Crystal & Case & Theory & Mean outward relaxation of the nearest neighbours around the defect [Å] & Largest displacement of a host atom [Å] \\
\hline
3R-LaCuO2 & neutral vacant O site (Va_O), 32-atom cell & GGA-PBE & -0.267 & 0.267 \\